Computed values

[HISS] HfZrO4 (Pc), W on Hf's site next to interstitial H, net spin 2 μB at charge +1 and 1 μB at charge 0, in a metastable form at charge +1 (remark: a lower electronic state was found; the host also self-traps holes; such values missed their lab check): vertical emission energy for radiative hole capture at charge state 0 = 0.84 eV
[HISS] monoclinic hafnium dioxide (P2_1/c), complex of an O vacancy and H in an interstitial position, on the O site with 4 Hf neighbours at a mean 2.20 Å, net spin 1 μB at charge 0 and 0 μB at charge -1, in a metastable form at charge 0 (remark: one charge is never the lowest (negative U); the host also self-traps holes; such values missed their lab check): vertical emission energy for radiative hole capture at charge state -1 = 3.77 eV